Computed values

[vdW-DF2] IrNb8 in I4/mmm, tetragonal, (100) slab, 19.4-Å-thick slab: E_vac − EF = 3.5 eV
[DFT-PBEsol] AuP4Sn5 in I4/mmm, tetragonal, (100) slab, 7.8-Å-thick slab (remark: doubtful: the k-mesh, or the interpolation on it, may be too coarse): E_vac − EF = 4.6 eV